DFT results

When the reaction Zr(HCOO)4* → Zr(HCOO)4(g) at the added Zr atom (originally bonded to 6 F) on β-ZrF4(100) slab with one ZrF4 unit added (1.54 nm² cell) is calculated with RPBE//r²SCAN+rVV10 (remark: not checked against measurements), the energy change on desorption of the etch product is 0.39 eV.
We ran HISS on Au on Si's site next to interstitial C in diamond cubic Si (Fd-3m) (net spin 2 μB at charge +1 and 1 μB at charge 0) (remark: the same atoms are lower as another defect; the spin is unsure; this method missed its lab check) and found that its (+/0) defect level above the top of the valence band is 0.25 eV and its donor ionization energy (+/0) is 1.18 eV.
We ran rev-vdW-DF2 on Zn_6/1T-SnS2 (monolayer) (unreacted with the surface) (remark: the same calculation in r2SCAN+rVV10 missed its lab check; the flat form isn't level) and found that its heaped or upright form energy, taken relative to the flat-lying form is -0.01 eV.
We ran r2SCAN on monoclinic Hf0.5Zr0.5O2, space group P21/c, doped with beryllium (3.12% of cation sites) and containing 1.56% compensating oxygen vacancies (clamped to the polar phase's (111) plane at -2% biaxial strain, in its own lowest orientation, one quasi-random Zr16Hf15BeO63 cell) (remark: not checked against measurements; the monoclinic phase is strongly distorted) and found that its relative energy with respect to the ferroelectric Pca2_1 film is -14.9 meV per formula unit.